* SrAg7FeV7F48 (space group C2/m): DFT-HSE06 theoretical band gap E<sub>g</sub> 1.11 eV